DFT results

Within r2SCAN meta-GGA, YCu₂P₂ (space group P3̄m1) is found to have a volume per atom of 16.8 Å^3/atom.